According to HSE06 ΔSCF on r2SCAN+rVV10 geometries, an O atom (bonded to H and C, and to Ga of the surface; donating an H bond to O) of intact adsorbed MeOH on bare β-Ga2O3(010) (coverage 0.73 per nm²) (remark: not checked against measurements; the surface is metastable, as it has a lower form) has a core-level O 1s binding-energy shift (relative to O bonded to H and C in gaseous MeOH) of -0.09 eV.
At the ωB97M-V/SMD//B3LYP-D4 level, the aqueous cleavage of the In-N bond of In(OH)F(H2O)-NHIn(OH)2(H2O) (a cluster model of InN) by OH⁻ (3 further explicit waters, etchant at 1 mol/L, hydrolysis) (remark: this method missed its lab check; the change with temperature is unreliable; the metal has fewer neighbors than in many solids, so may react far more easily than its film; the metal may hold too few waters; ωB97M-V's barriers on metals are below measured ones; forms with a further bridge, which can be much lower, were left out) shows a Gibbs energy barrier at 80 °C (largest rise from the reactants or any minimum reached first) of 68.1 kJ/mol and a log10 of the Eyring rate per bond in s⁻¹ (80 °C, 1 mol/L of etchant) of 2.8.
At the r2SCAN meta-GGA level, a pair made of O incorporated on the As sublattice and a vacancy on the As sublattice (OAs–VAs) in zinc blende GaAs (F-43m, cubic) (total spin moment of 0 μB in the 0 charge state and 1 μB in the -1 charge state) (remark: one charge is never the lowest (negative U); the same atoms are lower as another defect; this method missed its lab check) shows a transition level above valence band (0/-1) of 0.92 eV and a transition level below conduction band (0/-1) of 0.04 eV.
At the r2SCAN+rVV10 on rev-vdW-DF2 geometries level, an ordered monolayer of the thiol C18H38S (R-SH → RS* + H*, R = octadecyl, H* on a surface anion) on clean RuO2(110) surface (molecular coverage 5.1 nm⁻², 2 per periodic cell) (remark: not checked against measurements; r2SCAN+rVV10's magnetism here may be an artefact) shows a work function of the uncoated surface of 5.61 eV.
According to DFT (PBEsol), randomly placed interstitial F atoms in CuAl2 (I4/mcm) (6.2 per 100 lattice sites) has a density of states at the Fermi level of 0.32 states/(eV atom).
According to PBEsol ΔSCF on r2SCAN+rVV10 geometries, a surface Ir atom (bonded to 9 Ir, and to Br of the adsorbate; 1.2 Å below the adsorbate-free surface's top heavy atom; one of 5 alike) beside reacted TiBr4 (split into Br3Ti (on Ir and O) and Br (on Ir)) on Ir(111) surface with a 1/4 ML (2×2) oxygen overlayer in fcc hollow sites (adsorbed at a surface density of 0.98 × 10¹⁴ per cm²) (remark: its lab check passed, but had no case like this; other products may be lower) has a core-level Ir 4f7/2 binding energy (from the Fermi level, calibrated to one measured line) of 60.50 eV and a core-level Ir 4f7/2 binding-energy shift (relative to the substrate's own line) of -0.31 eV.
At the r2SCAN+rVV10//rev-vdW-DF2 level, the reaction CH3OH* → CH3O* + H* on Mo(321) precovered with 6.3 Br per nm² (1.11 nm² cell) (remark: the same calculation in rev-vdW-DF2 missed its lab check on clean surfaces' barriers; any barrier to entering the layer is left out) shows an energy of the transition state relative to the gas-phase reactant of -0.58 eV.
At the ωB97X-D3(BJ) level, the gas-phase reaction Hf(CH3O)3Cp + SiH(OSiH3)3 → Hf(Si(OSiH3)3)(CH3O)3 + CpH (second reactant: a molecular model of a hydride; surface modeled: silica) (remark: another of the model's groups binds in the highest saddle, which may lie too low) shows an activation entropy at 298 K and 1 bar (from separated reactants, singlet path) of -221.5 J/(mol K) and a zero-point contribution to the activation enthalpy (from separated reactants, singlet path) of 7.0 kJ/mol.
At the RPBE//r2SCAN+rVV10 level, the etch step *NH2 + *NH → *N + NH3(g) (NH3 forming from NH2 and a neighbouring NH; once the site has reacted with 3 HBr) on clean GaN(10-10) surface (0.99 nm² supercell) (remark: not checked against measurements; other bonds change too; the initial surface may have a lower form) shows a reaction energy (to the separated products, at the best site found) of 2.70 eV.
According to binary-encounter-Bethe (BEB) theory on G0W0 levels//ωB97X-D3(BJ), gaseous GaMe(NEt2) (name: (diethylamido)(methyl)gallium) (remark: not checked against measurements) has a total electron-impact ionization cross section at 50 eV of 20.3 Å², a total electron-impact ionization cross section at 70 eV of 21.3 Å², a total electron-impact ionization cross section at 100 eV of 20.6 Å², a total electron-impact ionization cross section at 200 eV of 16.4 Å², a total electron-impact ionization cross section at 500 eV of 9.82 Å² and a total electron-impact ionization cross section at 1000 eV of 6.04 Å².
At the r2SCAN ΔSCF level, a pair made of Ge incorporated on the Y sublattice and Ge incorporated on the Y sublattice (GeY–GeY) in C-type Y2O3 (charge -2, on the Y site with 6 O at 2.25 to 2.33 Å and the Y site with 6 O at 2.28 Å, atom: Ge with 3 O at 1.91 to 2.03 Å, part of the defect) (remark: such values missed their lab check) shows a core-level Ge 2p binding-energy shift (relative to Ge on Y's site at charge +1) of -2.17 eV, an initial-state part of the Ge 2p shift (relative to Ge on Y's site at charge +1) of -2.05 eV and a final-state (screening) part of the Ge 2p shift (relative to Ge on Y's site at charge +1) of -0.12 eV.
According to RPBE, niobium at the coincidence-lattice interface between the (110) face of Mo and the (0001) face of Ti (solute coverage 1 atom per 1.05 nm², 15:14 coincidence cell, 0.4° rotation, Ti strained 1.4% and -0.6%) (remark: the same calculation in r2SCAN missed its lab check; an idealized interface, with no sites tried inside the Ti; the partner has distorted; may depend strongly on the coverage; the host has moments that may be an artifact) has a Rice-Wang change in the work of separation per solute atom (negative if embrittling) (solute on the Ti fracture surface) of 1.60 eV.
At the r2SCAN ΔSCF level, a Zn atom (with a share of the trapped electrons; neighbours O at 1.95, 1.97 and 2.07 Å; nearest metal Zn at 2.48 Å; 1.73 Å from the defect) at an O vacancy (charge 0; the missing O was bonded to 4 Zn; nearest metals Zn at 1.4 Å, Zn at 1.4 Å, Zn at 1.7 Å, Zn at 3.1 Å and Zn at 3.4 Å) in amorphous Ga-Zn-O with Ga:Zn = 1:2 (remark: not checked against measurements; a learned potential made the glass) shows a core-level Zn 2p binding-energy shift (relative to its element's mean in the defect-free film) of -0.02 eV.
At the LAK on r2SCAN geometries level, an H atom (neighbours Ga at 1.56 Å (which has 4 O); nearest O at 2.58 and 2.62 Å) at interstitial H (charge -1; as H on metal; nearest metals Ga at 1.6 Å, Zn at 2.7 Å, Ga at 3.1 Å, Ga at 3.2 Å and Zn at 3.3 Å) in non-crystalline In–Ga–Zn oxide with [In]:[Ga]:[Zn] = 1:4:1 (remark: such values missed their lab check, which had only other elements; a learned potential made the glass; usually not the lowest form at this charge) shows a quadrupole coupling C_Q of ²H of 0.077 MHz and a field-gradient asymmetry η of 0.03.
At the rev-vdW-DF2 level, H2O* on dmbd-precovered Ru(0001) (1.3 dmbd/nm²) (1.59 nm² cell, dmbd: 2,3-dimethylbutadiene) (remark: this method missed its lab check on clean surfaces) shows an adsorption energy (negative if bound) of -0.57 eV.
At the DD-r2SCAN level, Ag incorporated on the Sn sublattice (AgSn) in tetragonal rutile SnO2 (total spin moment of 0 μB in the +1 charge state and 1 μB in the 0 charge state) (remark: a lower electronic state was found; such values missed their lab check) shows an emission width at 0 K (electron capture at charge +1) of 0.52 eV.
According to r2SCAN on HSE06 geometries, a pair made of F incorporated on the O sublattice and N incorporated on the O sublattice (FO–NO) in ordered Hf0.5Zr0.5O2 (Pc, monoclinic) (polar orthorhombic phase, Hf and Zr in alternate (001) planes, charge -1, spin 1/2, on the O site with 1 Hf and 2 Zr at a mean 2.11 Å and the O site with 2 Hf and 2 Zr at a mean 2.19 Å, about C1 symmetry, nucleus: Hf with 7 O at 2.06 to 2.23 Å, 3.38 Å from the atom with the most spin) (remark: hardly checked against measurements for such a metal; the isotropic part lacks core polarization) has an isotropic ¹⁷⁷Hf hyperfine coupling a of 21.4 MHz and an axial ¹⁷⁷Hf hyperfine coupling b (A∥ = a + 2b) of -0.83 MHz.
At the r2SCAN with half a core hole level, an O atom (neighbours Ga at 1.82 Å (which has 4 O), Ga at 1.85 Å (4 O), In at 2.17 Å (5 O)) in non-crystalline In–Ga–Zn oxide with [In]:[Ga]:[Zn] = 3:1:2 (non-defective cell, melt-quench realization 5, spectrum broadened by 1 eV, photon energies calibrated using the experimental ZnO peak) (remark: not checked against measurements; a learned potential made the glass) shows a peak cross-section of the O K-edge absorption (1st of 2 peaks) of 1.22 Mb and a peak cross-section of the O K-edge absorption (2nd of 2 peaks) of 0.41 Mb.
At the CCSD(T)//ωB97X-D3(BJ) level, the gas-phase dissociative ionization e⁻ + P(SiMe3)Cl2 → PCl2 + SiMe3⁺ + 2 e⁻ (remark: not checked against measurements) shows a thermochemical threshold energy at 0 K of 9.19 eV.
At the PBEsol on HSE06 geometries level, interstitial Mn in zinc-blende SiGe (F-43m) (an ordered alloy, charge 0, spin 3/2, about C3v symmetry, nucleus: Si with 4 Ge at 2.39 to 2.48 Å and 1 Mn at 2.45 Å, 2.45 Å from the atom with the most spin, mean of 3 alike) (remark: the ground state is unsure) shows a net spin on the atom (in its Voronoi cell) of 0.041 electrons.
According to r2SCAN+rVV10 + harmonic transition-state theory on rescaled r2SCAN geometries and vibrations, F_i migration in ZrSi2 (Cmcm, orthorhombic) (direction of maximum diffusivity [100], in F2 at 1 bar, extrapolated from infinite dilution, compound phases not considered) (remark: not checked against measurements; beyond the dilute limit, so only a formal value) has a log10 of the permeability in atoms/(m s) (100 °C) of 22.5, a log10 of the permeability in atoms/(m s) (400 °C) of 20.6 and a log10 of the permeability in atoms/(m s) (800 °C) of 19.8.
According to r2SCAN meta-GGA, the V_Mo–Br complex in MoN (Pnma, orthorhombic) (Br coordinated by 5 Mo and 6 N, host N displaced from the lattice sites) (remark: not checked against measurements; the small cell strains the interstitial, raising its energy; the small cell strains the trapped impurity, raising its energy) has a binding energy of interstitial Br to the vacancy (positive if they attract, without zero-point energy) of 2.46 eV and a binding energy of interstitial Br to the vacancy (positive if they attract, with zero-point energy) of 2.46 eV.
At the RPBE level, diffusion of In along the coincidence interface between Cu(111) and N-terminated TiN(111) (periodic interface cell with 4:3 surface cells, 30° between the lattices, TiN strain -2.4% × -2.4%) (remark: the same calculation in r2SCAN missed its lab check; an idealized interface) shows an activation energy including any defect formation (along [-101]) of 0.65 eV, an activation energy including any defect formation (along [1-21]) of 0.65 eV, an activation energy in the easiest direction minus the bulk's of -0.82 eV and an activation energy in the easiest direction minus the bulk's, plus the segregation energy of -0.98 eV.
At the r2SCAN+rVV10 level, the band of the O-H stretch of weakly hydrogen-bonded OH bonded to Ga and In (one mode per cell) at the reacting site after the step O-H* + Si2Cl6 → O-Si(SiCl3)Cl2* + HCl (SiCl3 = trichlorosilyl) on amorphous InGaZnO4 with 6.9 OH per nm² (1.2 nm² cell) (remark: such values missed their lab check in r2SCAN+rVV10; one small patch, and a learned potential made the glass; the product may have lower forms; rough for a hydrogen-bonded group) shows an anharmonic wavenumber (Morse estimate) of 3515 cm-1.
At the vdW-DF2 level, pyridine adsorbed on TiN(111), with a full layer of F in the places of the next N (adsorbed as the whole molecule, 1.08 per square nanometre) (remark: not checked against measurements; an idealized termination) shows an adsorption energy (negative if bound) of -0.40 eV.
According to RPBE, an ordered alloy with Cu substituting for 1 of 16 W atoms in W (Im-3m, cubic) (uncharged W15Cu ordered cell, symmetry Pm-3m) has a mean lattice constant a (of the host's cell) of 3.185 Å.
At the r2SCAN+rVV10 level, a free-standing rutile (P42/mnm) SnO2(110) slab with 6 cation layers (2×1 cell, bare, 2 Al and 1 V_O per 43 Å² cell with Al substituted for Sn, dopants in the middle layers) (remark: not checked against measurements; the k-mesh can miss a band edge) shows an ionisation energy (face with the higher vacuum level) of 7.77 eV, an ionisation energy (face with the lower vacuum level) of 7.69 eV, an electron affinity (face with the higher vacuum level) of 6.43 eV, an electron affinity (face with the lower vacuum level) of 6.35 eV and a theoretical band gap (counting any surface states) of 1.34 eV.
According to BEEF-vdW on rev-vdW-DF2 geometries, an ordered monolayer of the carboxylic acid C8H8O2 (R-COOH → RCOO* + ½ H2, R = benzyl) on clean Ta(110) (molecular coverage 5.21 nm⁻², 2 per periodic cell) (remark: not checked against measurements) has a work function of the uncoated surface of 5.01 eV.
According to HISS, a complex of a Ga vacancy and added H near the a-Al2O3/a-InGaZnO4 heterointerface (in the amorphous InGaZnO4, 2.2 Å away from interface 1) (remark: one site in one model; a metastable level in HSE06; the passivant doesn't stay bonded at the defect; includes a wider rearrangement of the stack; an unsure charge correction; the same calculation in HSE06 missed its lab check) has a transition level above valence band of amorphous InGaZnO4 (+4/+3) of 2.49 eV.
According to optB88-vdW//rev-vdW-DF2, AlF3 adsorbed on Rh(100) (remark: the same calculation in rev-vdW-DF2 missed its lab check on binding energies) has a harmonic free energy of adsorption at 10 Pa (200 °C) of -0.23 eV, a harmonic free energy of adsorption at 10 Pa (300 °C) of 0.00 eV and a harmonic free energy of adsorption at 10 Pa (400 °C) of 0.23 eV.
According to binary-encounter-Bethe (BEB) theory on G0W0 levels//ωB97X-D3(BJ), gaseous Mo(CO)(CNMe) (name: carbonyl(methyl isocyanide)molybdenum) (remark: not checked against measurements; a ground state's spin is unsure) has a total electron-impact ionization cross section at 50 eV of 18.1 Å², a total electron-impact ionization cross section at 70 eV of 18.7 Å², a total electron-impact ionization cross section at 100 eV of 18.1 Å², a total electron-impact ionization cross section at 200 eV of 14.3 Å², a total electron-impact ionization cross section at 500 eV of 8.42 Å² and a total electron-impact ionization cross section at 1000 eV of 5.11 Å².
At the rev-vdW-DF2//r2SCAN+rVV10 level, the reaction Mg-O-H* + TiCl4 → Mg-O-TiCl3* + HCl (next cycle's ligand exchange; following O-H* + MgCp2 → O-Mg(C5H5)* + CpH and then O-Mg(C5H5)* + H2O → O-Mg(OH)* + CpH; the grafted Mg is bonded to two O and one OH of the surface) on low-cristobalite SiO2(101) carrying 4.9 single (Q³) SiOH groups per 100 Å² (1.63 nm² surface cell) (remark: not checked against measurements; includes a rearrangement of the surface; other bonds change too; the reference surface relaxed to a lower form; the starting fragment isn't quite the equation's) shows an adsorption energy before reaction (negative if bound) of -1.11 eV.